B1 magnesium oxide (100) on top of cubic calcium sulfide (100) was studied in r2SCAN+rVV10, where its W_sep equals 0.422 J/m², its shortest film–substrate distance equals 2.94 angstrom and its interface dipole barrier equals -0.496 eV.
Within r2SCAN+rVV10, tantalum(110)/hafnium oxide (101) (tetragonal zirconia type) (remark: this method failed a lab check: a work of adhesion's change between two substrates) is found to have a W_sep of 2.31 J/m², a min(W_sep, 2γ_metal) of 2.31 J/m² and a Young's contact angle of 101 °.
Within r2SCAN+rVV10, cubic yttrium phosphide (100) on top of cubic indium oxide (110) (remark: this method failed a lab check: work of separation) is found to have a W_sep of 1.38 J/m².
Fm-3m KH(100) on I4/mmm Sr2TiO4(001) was studied in r2SCAN+rVV10, where its W_sep equals 0.884 J/m², its shortest film–substrate distance equals 2.59 angstrom and its interface dipole barrier equals -0.573 eV.
cubic cadmium telluride (110) on top of tetragonal Rb2CaH4(001) was studied in r2SCAN+rVV10, where its W_sep equals 0.332 J/m², its shortest film–substrate distance equals 1.79 angstrom and its interface dipole barrier equals 2.51 eV.
Within r2SCAN+rVV10, Ir(001) on HfO2(001) (tetragonal zirconia structure) (remark: this method failed a lab check: a work of adhesion's change between two substrates) is found to have a W_sep of 1.82 J/m², a min(W_sep, 2γ_metal) of 1.82 J/m² and a Young's contact angle of 119 °.
Within r2SCAN+rVV10, rutile-type ruthenium dioxide (100) on top of tetragonal tungsten trioxide (001) (remark: this method failed a lab check: work of separation) is found to have a W_sep of 0.648 J/m².
face-centered cubic rhodium(100) on top of cubic iridium(100), fit 3 was studied in r2SCAN+rVV10, where its W_sep equals 6.70 J/m², its shortest film–substrate distance equals 2.70 angstrom and its V_CPD equals -0.543 eV.
Within r2SCAN+rVV10, Fm-3m CaF2(110) on F-43m AlSb(110) is found to have a W_sep of 0.573 J/m², a shortest film–substrate distance of 1.76 angstrom and an interface dipole barrier of -2.00 eV.
Within r2SCAN+rVV10, cubic sodium chloride (100) on top of orthorhombic Bi2TeO6(010) is found to have a W_sep of 0.687 J/m², a shortest film–substrate distance of 2.30 angstrom and an interface dipole barrier of -1.40 eV.
Within r2SCAN+rVV10, tetragonal BaNb7O9(001) on top of cubic strontium sulfide (100) (remark: this method failed a lab check: work of separation) is found to have a W_sep of 1.85 J/m².
Within r2SCAN+rVV10, tetragonal Nb3Si2(100) on top of cubic strontium sulfide (100) (remark: this method failed a lab check: work of separation) is found to have a W_sep of 1.20 J/m².